First-principles data

Co3PdNi6 (space group P21/m) was studied in PBEsol, where its electronic density of states near the Fermi level (within about 0.4 eV) equals 1.214 states/eV per atom, its DOS spin polarization near EF equals -64.45 % and its largest atomic spin magnetic moment equals 1.783 Bohr magnetons.
Within r2SCAN, Si substituting for C in Zr3C2S (space group P63/mmc) (1 in 16) is found to have an electronic density of states near the Fermi level (within about 0.4 eV) of 0.218 states/eV per atom.
Within r2SCAN, Pt3TeS2Se3 (space group Cm) is found to have an electronic density of states near the Fermi level (within about 0.4 eV) of 0.196 states/eV per atom.
Within vdW-DF2, the neutral vanadium self-interstitial in Mo2V2Se7Te (space group Cm) (24-atom host supercell) (remark: doubtful: the cells may differ in a second way, such as a distortion that only some of them made, so their differences needn't come from the stated change) is found to have an electronic density of states near the Fermi level (within about 0.4 eV) of 0.596 states/eV per atom, a DOS spin polarization near EF of 7.34 %, a net spin magnetization integrated over the cell of 2.319 Bohr magnetons and a largest atomic spin magnetic moment of 2.141 Bohr magnetons.
A Ta-for-Y substitution (next to 2 Cu, 3 S and 1 Se) in Y4CuSeS2 (space group P2/m) (substituted fraction x = 1/16) was studied in r2SCAN+SOC, where its electronic density of states near the Fermi level (within about 0.4 eV) equals 0.467 states/eV per atom.
A neutral S vacancy (site 6 of 8) in TaW2MoS8 (space group P1) (24-atom cell) was studied in optB88-vdW (remark: doubtful: the average over energy may be far from the value at the Fermi level itself, and can even change the other way), where its electronic density of states near the Fermi level (within about 0.4 eV) equals 0.165 states/eV per atom.
A neutral Rh vacancy (next to 4 Co and 8 Rh) in FeRh4Co (space group Pmmm) (48-atom cell) was studied in r2SCAN, where its electronic density of states near the Fermi level (within about 0.4 eV) equals 1.082 states/eV per atom, its DOS spin polarization near EF equals -0.28 % and its largest atomic spin magnetic moment equals 3.304 Bohr magnetons.
Mn3FeS6 (space group R-3) was studied in BEEF-vdW, where its electronic density of states near the Fermi level (within about 0.4 eV) equals 0.598 states/eV per atom, its DOS spin polarization near EF equals -21.70 % and its largest atomic spin magnetic moment equals 2.566 Bohr magnetons.